{"compound": "14H-carborundum", "system": "+1.5% biaxial strain in the (10-10) plane", "method": "GGA-PBE", "energy difference ΔE with respect to the unstrained lattice [meV atom⁻¹]": 7.579, "half-trace of the in-plane stress tensor (compression negative) [GPa]": 7.604}
{"compound": "K₆Si₂O₇", "space_group": "P2₁/c, no. 14", "system": "+0.8% uniaxial strain along [010]", "method": "PET-OMAD-S (machine-learned potential)", "energy difference ΔE with respect to the unstrained lattice [meV atom⁻¹]": 0.197, "uniaxial normal stress (compression negative) [GPa]": 0.469}